| compound | space group | method | remark | formation energy per atom [eV/atom] |
|---|---|---|---|---|
| CuHfP2 | P4/nmm, #129 | hybrid DFT (HSE06) | doubtful: it includes the strain energy of another functional's geometry | -0.78 |